{"formula": "CdTe", "sg": "P6_3/mmc", "xc": "LDA", "E_f [eV atom⁻¹]": -0.2, "experiment": "CdTe (zincblende, F-43m): formation enthalpy -100 kJ/mol"}
{"formula": "CuNiRh", "sg": "Fmm2", "xc": "PET-OMat-S (machine-learned potential)", "E_f [eV atom⁻¹]": 0.2}
{"formula": "alpha-PbO2-type GeO2", "sg": "Pbcn", "xc": "PBEsol", "remark": "doubtful: it includes the strain energy of another functional's geometry", "E_f [eV atom⁻¹]": -1.7, "experiment": "GeO2 (phase not stated): formation enthalpy -580 kJ/mol (298 K)"}
{"formula": "SnTiSr2O6", "sg": "I4/m", "xc": "PBEsol", "remark": "doubtful: it includes the strain energy of another functional's geometry", "E_f [eV atom⁻¹]": -2.8}
{"formula": "D022 Al3Ta", "xc": "PBEsol", "E_f [eV atom⁻¹]": -0.3, "experiment": "formation enthalpy -95.3 kJ/mol (298 K, Knudsen effusion mass spectrometry)"}
{"formula": "NbSiC2", "sg": "P3m1", "xc": "PET-OMAD-S (machine-learned potential)", "E_f [eV atom⁻¹]": 0.0}
{"formula": "HfZr3O8", "sg": "P-4m2", "xc": "PBE", "E_f [eV atom⁻¹]": -3.4}
{"formula": "GaCo2La2As", "sg": "Imm2", "xc": "optB88-vdW", "E_f [eV atom⁻¹]": -0.6}
{"formula": "ZnPbSe2", "sg": "P3m1", "xc": "LDA", "E_f [eV atom⁻¹]": -0.5}
{"formula": "CoMnP", "sg": "Pnma", "xc": "PET-OMat-S (machine-learned potential)", "E_f [eV atom⁻¹]": -0.6}
{"formula": "TaS", "sg": "Pnma", "xc": "revPBE", "remark": "doubtful: it includes the strain energy of another functional's geometry", "E_f [eV atom⁻¹]": -0.6}
{"formula": "Ba2AsTaO6", "sg": "Fm-3m", "xc": "PBE", "E_f [eV atom⁻¹]": -2.5}
{"formula": "Zn5Se4Te", "sg": "I-4m2", "xc": "LDA", "E_f [eV atom⁻¹]": -0.5}
{"formula": "BiNbI", "sg": "P3m1", "xc": "r2SCAN", "remark": "doubtful: it includes the strain energy of another functional's geometry", "E_f [eV atom⁻¹]": 0.0}
{"formula": "MnVF5", "sg": "C2/c", "xc": "PBE+U", "E_f [eV atom⁻¹]": -3.1}
{"formula": "TaPbCSn", "sg": "P3m1", "xc": "PBEsol", "remark": "doubtful: it includes the strain energy of another functional's geometry", "E_f [eV atom⁻¹]": 1.2}
{"formula": "ordered Zr0.75Ti0.25O2", "sg": "Amm2", "xc": "PW91", "remark": "doubtful: it includes the strain energy of another functional's geometry", "E_f [eV atom⁻¹]": -3.5}
{"formula": "ScYBN3", "sg": "Imm2", "xc": "rSCAN", "remark": "doubtful: it includes the strain energy of another functional's geometry", "E_f [eV atom⁻¹]": -1.0}
{"formula": "Cd2AsCl", "sg": "R3m", "xc": "PBEsol", "E_f [eV atom⁻¹]": -0.3}
{"formula": "TaAg2SbO6", "sg": "R-3", "xc": "r2SCAN", "remark": "doubtful: it includes the strain energy of another functional's geometry", "E_f [eV atom⁻¹]": -1.7}
{"formula": "CsRbAgInCl6", "sg": "F-43m", "xc": "PBE", "remark": "doubtful: it includes the strain energy of another functional's geometry", "E_f [eV atom⁻¹]": -1.4}
{"formula": "K2Hg3Ge2Te8", "sg": "C2", "xc": "PBE+D3(BJ)", "remark": "doubtful: it includes the strain energy of another functional's geometry", "E_f [eV atom⁻¹]": -0.3}
{"formula": "ordered W0.5Mo0.5O3", "sg": "P4mm", "xc": "LDA", "remark": "doubtful: it includes the strain energy of another functional's geometry", "E_f [eV atom⁻¹]": -2.3}
{"formula": "Co3Mn", "sg": "Cmmm", "xc": "PBE", "E_f [eV atom⁻¹]": 0.1}